Compound	Space group	Case	Functional	Remark	Result
A15 PdV3	-	Ag replacing vanadium, 1 in 24	PBEsol	-	density of states within about 0.4 eV of the Fermi level 1.216 states/eV per atom
InScLi2Te4	Fdd2, orthorhombic	-	MS0	doubtful: it includes the strain energy of another functional's geometry	energy of mixing from LiScTe2 and LiInTe2 in the Pnnm structure 11.96 meV/atom
Ir2LaB2C	I4/mmm, tetragonal	-	r2SCAN-L	-	computed band gap 0.00 eV
BiScS2(0 1 0) surface	C2/c, monoclinic	9.1 Å film	HSE06	-	computed band gap 0.00 eV
cristobalite-like GeSe2	I-42d, tetragonal	Rh replacing Ge, 1 in 10	vdW-DF2	doubtful: the moment doesn't fit the electron count, so bands are partly filled on this k-mesh	net spin moment of the cell 0.872 μB; largest spin moment on one atom 0.386 μB
γ-InSe	R3m	Y substituting for In (site 1 of 2), 1 in 14	r2SCAN+D3(BJ)	doubtful: it includes the strain energy of another functional's geometry	substitution energy -1.85 eV
Zr6CO2(10-10) surface	P-31m, trigonal	9.7 Å film	r2SCAN+rVV10	-	density of states within about 0.2 eV of the Fermi level 0.798 states/eV per atom
Pb3O4	Pbam, orthorhombic	P replacing O (3-fold site), 1 in 16	PBEsol	-	substitution energy 3.99 eV
MnPdLaGe2	I-4m2, tetragonal	neutral Pd on the La site, 25-atom cell, from the pure elements	PET-OMat-S (machine-learned potential)	-	formation energy 3.18 eV
GaIr4La2Si3	P-4m2, tetragonal	neutral Ir vacancy (site 2 of 3), 30-atom cell	r2SCAN	-	density of states within about 0.4 eV of the Fermi level 0.540 states/eV per atom
Hf3Ba3As5P	Cm, monoclinic	-	MS0	doubtful: it includes the strain energy of another functional's geometry	energy of mixing from BaHfAs2 and BaHfP2 in the R-3m structure 1.256 meV/atom
Zn2Ag2Sr3P4	P-3m1, trigonal	neutral Ag vacancy, 33-atom cell	PBEsol	-	mean outward shift of the defect site's first shell of neighbours -0.021 Å; largest shift of a host atom 0.142 Å
Ir4MnLa2As3	C222, orthorhombic	Sb replacing As (4-fold site), 1 in 9	PBEsol+DMFT	not the ground state	largest lasting moment of a d shell in the paramagnet 3.564 μB; largest instantaneous moment of a d shell 3.720 μB
Pb2GeBr6	P-31m, trigonal	Sn replacing Pb, 1 in 6	HSE06	-	computed widest gap near the Fermi level 2.921 eV; computed gap between filled and empty levels 2.921 eV
RuTi2	Cmcm, orthorhombic	-	vdW-DF-cx	doubtful: it includes the strain energy of another functional's geometry	formation energy -0.52 eV/atom
SrCoNi2	R-3m	(11-20) surface, 8.0 Å film	r2SCAN	-	magnetic moment 0.71 μB/atom